MVS predicts that a film with its surfaces parallel to the (001) planes of yttrium platinum germanide YPt4Ge (about 14 Å thick (on the ordered crystal's own axes), with Lu for the outermost Y) has a work function φ of 4.04 eV.
DFT-PBEsol predicts that Ti2Nb4Mo8AlAg in C2/m has a polycrystalline transverse sound velocity of 2.675 km s⁻¹ and an elastic Debye temperature θ_D of 356.9 K.
DFT-PBEsol gives a neutral vacancy on the oxygen sublattice (next to 1 In and 2 Ta) in indium tantalum oxide InTaO4 in Cmmm (24-atom cell) an average nearest-neighbor outward relaxation at the defect site of -0.203 Å and a largest displacement of a host atom of 0.911 Å.
DFT-PBEsol predicts that tin at the arsenic position in InGa3P2As2 in Amm2 (1 in 8) (remark: doubtful) has a total magnetic moment per cell of 0.152 μ_B and a largest local magnetic moment (spin contribution) of 0.020 μ_B.
r²SCAN+D3(BJ)-ATM gives neutral antisite tin on the sulfur sublattice in CuSn2SeS3 in R-3m (28-atom cell) a DOS near E_F (about ±0.4 eV) of 0.256 states/eV per atom.
PBEsol+D3(BJ) gives the (010) surface of Cd4HgSe2Te3 in R3m (4.5 Å film) (remark: doubtful: it includes the strain energy of another functional's geometry) a specific surface energy of 0.44 J/m².
DFT-HSE06 gives boron at the aluminum position in magnesium aluminum oxide MgAl2O4 in Cmcm (1 in 12) a unit-cell parameter a of 2.759 Å, a b lattice parameter of 9.187 Å, a c lattice constant of 9.427 Å, a ⟨d⟩ from the doped site to its 6 NNs of 2.013 Å and a relative change in mean atomic volume of 0.549 %.
HSEsol predicts that the (110) face of barium calcium selenide BaCa3Se4 in P4/mmm (15.3 Å film) has a calculated E_g (direct) of 2.852 eV.